Q: What does r2SCAN+rVV10 give for a Cl atom (in Cl3HMoO; bonded to Mo; one of 3 alike) of the adsorbed product of the step O-MoCl4* + H2O → O-MoCl3(OH)* + HCl (earlier: MoCl5 binds at O-H and loses Cl as HCl) on (101) surface of α-cristobalite SiO2 with a single-silanol density of 4.9 nm⁻² (adsorbate coverage of 0.61 per nm²) (remark: the product may have lower forms)?
A: The Cl-Mo bond distance is 2.28 angstrom and the height h above the top non-H atom of the adsorbate-free slab is 1.4 angstrom.

Task: estimate the r2SCAN+rVV10 result for a Cl atom (bonded to Mo, and to Ru of the surface) of intact adsorbed MoO2Cl2 on bare RuAl(110) surface (adsorbate coverage of 1.00 per nm²) (remark: partly dissociated, with a bond stretched by over 18%; at best metastable, as a reacted form is lower).
Answer: Cl-Mo bond distance 2.40 angstrom, distance from adsorbate Cl to the bonded surface Ru atom 2.41 angstrom and height h above the top non-H atom of the adsorbate-free slab 2.5 angstrom